Simulation summary

Compound  Functional  Remark  VBM of the film relative to the substrate [eV]  CBM of the film relative to the substrate [eV]
Zn2V2O7(021) [C2/m] with an Y6WO12(10-11) [R-3] overlayer  r2SCAN+rVV10 with HSE06 band edges  -  0.52  1.48
Ca4As2O(001) [I4/mmm] with a MoS2(0001) [R3m] overlayer  r2SCAN+rVV10 with HSE06 band edges  -  -0.76  -1.21
AgAlSe2(101) [I-42d] with a MgGeP2(101) [I-42d] overlayer, fit 3  r2SCAN+rVV10  this method missed its lab check  0.18  0.09
SrMg2As2(10-11) [P-3m1] with a ZrO2(110) [Fm-3m] overlayer  r2SCAN+rVV10 with HSE06 band edges  -  -3.60  -0.46
NaMgAs(001) [P4/nmm] with a BAsO4(100) [I-4] overlayer  r2SCAN+rVV10 with HSE06 band edges  -  -6.34  -1.35
F-43m CdS(100) on I-42d MgGeP2(001)  r2SCAN+rVV10  not checked against measurements  -0.42  -0.58
Rh2S3(100) [Pbcn] with an AgAlSe2(101) [I-42d] overlayer  r2SCAN+rVV10 with HSE06 band edges  -  -0.40  0.77
Cu2CdSiTe4(110) [I-42m] with a HfO2(001) [P4_2/nmc] overlayer  r2SCAN+rVV10 with HSE06 band edges  -  -3.52  1.65